Calculated properties

Sc2MgFeC in P4/mmm, #123; r2SCAN; partial DOS of Sc 3d states at E_F per eV and Sc atom: 0.45; partial DOS of Fe 3d states at E_F per eV and Fe atom: 0.35; partial DOS of C 2p states at E_F per eV and C atom: 0.051
RbNaMoO4 in P2_1/m, #11; r2SCAN; volume per atom: 19.0 Å³ per atom